Computed values

When trigonal AcPaNi$_{2}$Si$_{2}$ (space group P$\bar{3}$m1) is calculated with r²SCAN, the V/N is 19.8 Å³/atom.